Task: estimate the GAM result for Sc2FeZn4Ge2 in I4/mmm (on the lattice of Sc2FeAl4Ge2).
Answer: total magnetic moment per atom 0.26 Bohr magnetons per atom

Task: estimate the vdW-DF-cx result for VNi7 in Fm-3m, #225.
Answer: total magnetic moment per atom 0.15 Bohr magnetons per atom

Q: What does LAK give for Ti2CrN3 in I4/mmm, #139?
A: The total magnetic moment per atom is 0.35 Bohr magnetons per atom.

Q: What does PBEsol give for Ru2Co3Ga in Cmmm (on the lattice of Fe2Co3Ga)?
A: The total magnetic moment per atom is 0.54 Bohr magnetons per atom.